potassium holmium sulfide (KHoS₂) (space group R-3m), carriers: electrons | PBEsol, with HSE06's band energies | electron mobility μ_e along the most favorable axis, from full electron–phonon matrix elements: 51 cm²/Vs | electron mobility perpendicular to the c axis in a tetragonal, trigonal or hexagonal crystal: 51 cm²/Vs | c-axis electron mobility: 37 cm²/Vs | electron weighted mobility μ_w (mobility × DOS mass^(3/2)): 71 cm²/Vs | electron transport relaxation time τ_e: 14 fs | n-type Seebeck coefficient magnitude predicted by that model for 10¹⁸ carriers/cm³: 490 uV/K
CaHfO3 (space group R-3) | r²SCAN | magnetic moment: 0.00 Bohr magnetons per atom